elemental silicon (Si), Bi$_\text{Si}$-N$_\text{i}$ complex, q = +1, S = 1/2, approximate Cs symmetry
functional: r2SCAN on HSE06 geometries
remark: sensitive to the k-mesh
net spin magnetization summed over all Bi sites: 0.05 electrons
net spin magnetization summed over all N sites: 0.03 electrons
net spin magnetization summed over all Si sites: 0.92 electrons

cubic nickel monoaluminide (NiAl) [No. 221], Ti randomly substituted for Al, 6% of Al sites, equivalent to 2.8 per 100 total lattice sites
functional: LDA on PBEsol geometries
electronic density of states at the Fermi energy, N(E$_F$): 0.40 states/(eV atom)

gaseous ReMe, name: methylrhenium
functional: binary-encounter-Bethe (BEB) theory on G0W0 levels//ωB97X-D3(BJ)
remark: not checked against measurements
total electron ionization cross section at 8 eV: 0.346 Å²
total electron ionization cross section at 10 eV: 1.14 Å²
total electron ionization cross section at 12 eV: 2.29 Å²
total electron ionization cross section at 15 eV: 3.99 Å²
total electron ionization cross section at 20 eV: 6.45 Å²
total electron ionization cross section at 30 eV: 9.22 Å²

Mo(110), with half a layer of O in threefold hollows (2×1), one impact of a neutral 25 eV Kr atom, incident along the normal, aimed at a point 0.1 Å from the highest Mo atom, on a line that passes 1.77 Å from O 1.1 Å above the top and 1.78 Å from O 1.1 Å above the top, slab at 0 K, at the moment of the greatest force on the projectile
functional: r2SCAN+rVV10 on r2SCAN geometries
remark: not checked against measurements; one trajectory, not a mean
system potential energy measured from that of the unperturbed target and the free projectile: 14.52 eV